{"compound": "nitrogen substituting for oxygen in amorphous indium gallium zinc oxide (In:Ga:Zn = 5:1:6)", "system": "mean across sites", "method": "DD-PBE0", "remark": "a learned potential made the glass; not checked against measurements, and a related check on crystals missed; a single hole may be bound too weakly", "transition level below conduction band (+1/0) [eV]": 0.81, "transition level below conduction band (0/-1) [eV]": 0.83, "transition level above valence band (+1/0) [eV]": 2.09, "transition level above valence band (0/-1) [eV]": 2.07}
{"compound": "amorphous gallium zinc oxide with an atomic Ga:Zn ratio of 2:1", "system": "Ga atom (bonded to 4 O; 3.60 Å from the defect) at interstitial H (charge -1; as a hydroxyl; nearest metals Ga at 2.5 Å, Ga at 2.5 Å, Zn at 2.6 Å, Zn at 2.7 Å and Ga at 3.1 Å)", "method": "r2SCAN meta-GGA", "remark": "not checked against measurements; a learned potential made the glass; metals trap two of the electrons, and in HSE06 such forms are almost never as stable as charge +1; includes a lasting rearrangement of the glass; without the cell's charged background, about 0.2 eV higher per unit of positive charge; with the core hole its sign may differ", "initial-state Ga 1s binding-energy shift (relative to its element's mean in the defect-free film) [eV]": -0.02, "initial-state Ga 1s binding-energy shift (relative to the same atom without the defect) [eV]": -0.09}
{"compound": "HfO2 (polar orthorhombic Pca2₁) doped with Gd on 6.25% of the cation sublattice and charge-balanced by vacancies on 1.56% of O sites", "system": "(001)-oriented film, ε = +2% (biaxial), one Hf30Gd2O63 special quasirandom structure, monodomain, x1 along the long cell axis, x3 along P referenced to fluorite", "method": "DFT-LDA", "remark": "not checked against measurements", "piezoelectric constant d33,f of a clamped film (along its normal) [pm/V]": -5.70}
{"compound": "bare Ru(0001)", "system": "reaction HfCl4 → HfCl4* (between the inhibitors) at a full inhibitor layer of pivalic acid (bound by tBuCOOH → C5H9O2* + ½ H2; 3.8 per nm²), less one molecule per cell,, 1.57 nm² cell", "method": "rev-vdW-DF2//r²SCAN+rVV10", "remark": "not checked against measurements; other bonds change too; the inhibitors move aside, over an unknown barrier", "reaction energy (from the separated reactants to the adsorbed products) [eV]": -2.23}
{"compound": "gaseous NHMe", "system": "name: methylaminyl radical", "method": "PBE0-D3(BJ)//ωB97X-D3(BJ)", "remark": "not checked against measurements", "vertical ionization energy [eV]": 10.41, "adiabatic ionization energy (the cation is rearranged) [eV]": 6.10, "vertical electron affinity [eV]": 0.12, "anion vertical detachment energy [eV]": 0.30}
{"compound": "bare C54 TiSi2(001) surface", "system": "reaction Ru(dmbd)(CO)3 → C9H9O3Ru* + H* (by C-H scission; Ru(dmbd)(CO)3 = tricarbonyl(2,3-dimethylbutadiene)ruthenium), cell footprint 1.57 nm²", "method": "RPBE//r²SCAN+rVV10", "remark": "not checked against measurements; other bonds change too; the slab has a lower form", "reaction energy (from the separated reactants to the adsorbed products) [eV]": 0.60}
{"compound": "gas-phase dissociative ionization e⁻ + SiEtCl2 → SiCl2 + C2H5⁺ + 2 e⁻", "method": "ωB97M-V//ωB97X-D3(BJ)", "remark": "not checked against measurements", "thermochemical threshold energy at 0 K [eV]": 9.75}
{"compound": "isolated slab with 5 metal-atom layers built from bulk P42/nmc HfO2 in the (101) orientation", "system": "indexed using lattice constants 3.6 × 3.6 × 5.2 Å, O-to-N exchange, 1 × (3 O out, 2 N in) per face per lateral cell of 45 Å²", "method": "one-shot HSE06 on r²SCAN+rVV10 orbitals and geometries", "remark": "not checked against measurements; it may have no barrier to the lower form; only metastable; the k-mesh can miss a band edge", "electron affinity (from the bulk band edge, mean of both faces) [eV]": 1.54}